Calculated properties

[PBE0-D3(BJ)/SMD//B3LYP-D4] aqueous Si(CH₂SiH₃)(OH)₂-CH₂SiH₃ + OH⁻ reaction (Si-C bond broken, SiC or SiCO cluster model), 3 additional explicit water molecules, 1 M etchant, associative mechanism (remark: this method missed its lab check): free energy of the pre-reaction complex with respect to the isolated reactants at 25 °C = -11.1 kJ/mol, first transition-state free energy referenced to the reactants at infinite separation (silicon–oxygen bond formation, 25 °C) = 62.2 kJ/mol, free energy of the adduct intermediate relative to the isolated reactants at 25 °C = 46.8 kJ/mol, Gibbs free energy of TS2 (Si–C bond cleavage with H transfer) relative to the separated reactants at 25 °C = 106.6 kJ/mol, ΔG_PC relative to isolated reactants (T = 25 °C) = -80.6 kJ/mol
[r2SCAN+rVV10] zincblende AlN with 25% Y cation substitution, zero external stress, random alloy modelled by one Al₃₆Y₁₂N₄₈ SQS (remark: not checked against measurements): relative energy (wurtzite phase = 0) = 117.6 meV per formula unit
[B3LYP-D4/C-PCM] third intermediate in the aqueous oxidation of the Ga-P bond of Ga(OH)2(H2O)-PH2 (a cluster model of GaP) by H2O2 with H3O⁺, 3 further explicit waters, etchant at 1 mol/L, its parts already together, multistep oxidation; at this point: with the bond whole and a new group other than water on the metal after the oxidant has split: internuclear distance of the scissile Ga–P bond to the leaving group = 2.373 Å
[r2SCAN+rVV10] AlCl₃(ads) on bare α-phase Al₂O₃(11̄02), molecularly adsorbed at 0.82 per nm²: energy cost of deforming the surface to its adsorbed geometry = 1.39 eV, molecular deformation energy on adsorption = 1.89 eV, interaction energy of adsorbate and substrate frozen in their adsorbed geometries = -6.92 eV, ΔE_c,nl on adsorption (nonlocal dispersion term) = -0.48 eV, ΔZPE of adsorption = 0.05 eV, top harmonic vibrational wavenumber of the adsorbate = 576 cm^-1
[r2SCAN (VASP)] SiC in No. 186, Sc_Si at the (4,1) SF on (0001), 4H polytype, Zhdanov stacking sequence running towards the silicon face, in the -1 charge state: net atomic charge of Sc from Bader analysis, site nearest the fault plane = 1.7 e, minimum Sc–C separation for the site nearest the fault plane = 2.101 Å, off-site shift Δr(Sc) at the site closest to the fault = 0.01 Å, QTAIM charge of Sc at a site remote from the fault = 1.7 e, shortest Sc–C bond length far from the fault = 2.106 Å, Sc off-site displacement (far from the fault plane) = 0.07 Å
[DD-RSH-CAM] zinc-blende InP in F-43m, Re on In's site: minimum Re–P interatomic distance in charge state +2 = 2.30 Å, rhenium displacement from the lattice site in the +2 charge state = 0.05 Å, minimum Re–P interatomic distance in charge state +1 = 2.31 Å, rhenium displacement from the lattice site in the +1 charge state = 0.04 Å, minimum Re–P interatomic distance in charge state 0 = 2.31 Å, rhenium displacement from the lattice site in the 0 charge state = 0.03 Å
[a mean-field microkinetic model on r2SCAN+rVV10//rev-vdW-DF2 (worse than guessing on published processes)] thermal ALD of Al3Ta on Al-terminated Al3Ta(110) from Ta(N(CH3)2)5, then AlH3(N(CH3)3), doses: 10 Pa for 2 s then 100 Pa for 10 s, with 5 s purges (remark: this model missed its lab check; the model has no sink for the precursor's carbon, so any that stays limits growth; saturation is unsure, as dense layers rebuild the surface; the cycles deposit an excess of the co-reactant's metal; the co-reactant alone keeps depositing its own metal): net growth per cycle (GPC) of Al at 400 °C = 380000 atoms/nm², net growth per cycle (GPC) of Ta at 400 °C = 0.12 atoms/nm²
[HSE06 on r2SCAN geometries] amorphous InGaZnO₄ with a low mass density of 4.75 g cm⁻³, Zn atom (bonded to 4 O; 3.98 Å from the defect) at an O vacancy (charge 0; the missing O was bonded to 1 In, 1 Ga and 1 Zn; nearest metals In at 1.6 Å, Ga at 1.7 Å, Zn at 1.8 Å, In at 3.7 Å and Zn at 4.0 Å) (remark: such values missed their lab check; a learned potential made the glass): ⁶⁷Zn quadrupolar coupling constant C_Q = 15.8 MHz